Q: What does PBE give for ordered Ga₂Se₁.₅Te₁.₅ (space group #10) (remark: doubtful: it includes the strain energy of another functional's geometry)?
A: The formation energy per atom is -0.25 eV atom⁻¹.

Q: What does SevenNet-l3i5 (machine-learned potential) give for Fe1 Mn1 Ni1 Pt1 (space group #47)?
A: The formation energy per atom is -0.18 eV atom⁻¹.